Simulation summary

* PbGeSTe (Pmmn, orthorhombic), constrained to the PbSnSTe lattice: PBE average electron effective mass 0.29 m₀